AuIn$_3$O$_6$ [P$\bar{1}$] by r2SCAN shifted to the HSE06 gap → direct absorption onset at α = 1 μm⁻¹ 3.24 eV, calculated E$_{onset}$ − E$_g$ 0.66 eV, direct absorption onset at α = 10 μm⁻¹ 3.67 eV, direct-transition absorption coefficient α(589 nm) 0.00 per μm, ideal solar conversion efficiency of a 0.5 micron thick PV cell without phonon-assisted absorption 2.1 %
La$_4$PtBr$_5$ [P$\bar{1}$] by r2SCAN+rVV10 → average electron effective mass 1.00 mₑ
Ca$_2$MnPd$_3$Sb$_4$ [P$\bar{4}$m2] by r²SCAN → density of states at the Fermi level with spin-orbit coupling 0.37 per eV per atom
Ba$_5$Mg$_4$Ga [P4/mmm] by r²SCAN → mean Bader effective charge Q$_B$ of Ba 0.94 e, mean Bader effective charge Q$_B$ of Mg -0.84 e, mean Bader effective charge Q$_B$ of Ga -1.35 e
Y$_5$Rh$_2$Ge [I4/mcm] by r²SCAN → atomic volume 24.1 Å³/atom
C$_{20}$H$_{11}$ClN$_2$O$_2$ [P$\bar{1}$] by r2SCAN+rVV10 shifted to the HSE06 gap → n$_∞$ 1.90, high-frequency dielectric constant 3.62, refractive index at a wavelength of 589 nm 1.99, long-wavelength Δn 0.448, birefringence Δn at 589 nm 0.551, V-number 13
Sc$_5$TiRh$_6$ [Cmmm] by r²SCAN → CIE 1976 lightness 71, CIE 1976 a* coordinate 6, b* (CIELAB color) 10, C* value in CIELAB color space 11
Ni$_6$ZnIn [P4/mmm] by r²SCAN → resistivity–mean free path product along the worst axis 10.6 ×10⁻¹⁶ Ω m², current spin polarisation P 18 %
TiMo$_7$ [R$\bar{3}$m] by r²SCAN → optical dielectric constant (real part, 633 nm) -3.2, dielectric loss factor ε″ at 633 nm wavelength 31
C$_{12}$H$_{20}$AuF$_6$N$_4$Sb [P$\bar{1}$] by r2SCAN+rVV10 → Sb 5s electron count per atom (filled states) 0.6, occupied Sb 5s band center relative to the valence band maximum -9.81 eV, Sb 5p electron count per atom (filled states) 0.8, occupied Sb 5p band center relative to the valence band maximum -6.70 eV, C 2p electron count per atom (filled states) 2.9, occupied C 2p band center relative to the valence band maximum -4.76 eV
Rb$_2$CaEuBi$_2$ [P$\bar{4}$m2] by HSE → calculated smallest direct band-gap energy E$_g$,dir 1.41 eV
RbBa$_2$AcF$_8$ [I$\bar{4}$m2] by r2SCAN shifted to the HSE06 gap → direct absorption onset at α = 1 μm⁻¹ 8.78 eV, calculated E$_{onset}$ − E$_g$ 0.17 eV, direct absorption onset at α = 10 μm⁻¹ 9.49 eV, direct-transition absorption coefficient α(589 nm) 0.00 per μm, ideal solar conversion efficiency of a 0.5 micron thick PV cell without phonon-assisted absorption 0.0 %
Ba2MnSe4 [Pnma] by r2SCAN+rVV10 → mean Bader effective charge Q$_B$ of Ba 1.47 e, mean Bader effective charge Q$_B$ of Mn 1.01 e, mean Bader effective charge Q$_B$ of Se -0.99 e
Pd6Pt2Cu [C2/m] by r²SCAN → width of the hyperbolic frequency range 0.00 eV, average interband contribution to Im(ε) in the 800–2500 nm range 52
C$_{28}$H$_{32}$Br$_2$CuN$_8$O$_2$ [P$\bar{1}$] by r2SCAN+rVV10 → calculated volume deformation potential of the minimum direct band gap 0.62 eV, K 13.1 GPa
MgFeTeO6 [P312] by r2SCAN+U → bulk modulus 123 GPa